Calculated properties

* Sc$_{5}$Ga$_{2}$Si in Fmmm, #69, neutral point defect Ga$_{Sc}$ (14-fold site), 32-atom supercell, referenced to the pure elements: r²SCAN+SOC (remark: doubtful: it includes the strain energy of another functional's geometry) energy of formation 0.17 eV
* Sc$_{2}$Ag$_{2}$Al (110) surface in Cmmm, #65, 4.2 Å slab: r2SCAN surface energy 1.32 J m-2
* BaPb$_{3}$O$_{4}$ in Pm, #6: SevenNet-l3i5+D3(BJ) (machine-learned potential) maximum zone-centre phonon frequency ω$_{max}$ of the modelled cell 404.3 cm-1
* Hf$_{2}$NbZr$_{3}$GeSi$_{2}$ in Amm2, #38: PBEsol (remark: doubtful: the cell and its end members may not have kept one structure) E$_{mix}$ (ref. Hf$_{3}$Zr$_{3}$GeSi$_{2}$ and Nb$_{3}$Zr$_{3}$GeSi$_{2}$, both P-62m) -10.87 meV atom⁻¹